First-principles data

Compound, System, Theory, Remark, Solution energy (taking up bixbyite Sc2O3 and giving off monoclinic HfO2) [eV per Sc], Change on doping in the vacuum-level step (face near the dopants minus far face) [eV]
unsupported (001) nanosheet comprising 6 cationic layers of m-HfO2 (P21/c), "unpassivated slab, 2×1 in-plane supercell, 2 Sc in place of Hf and 1 missing O per 53 Å², dopants in the second cation plane", r²SCAN+rVV10, not checked against measurements, 0.687, -0.42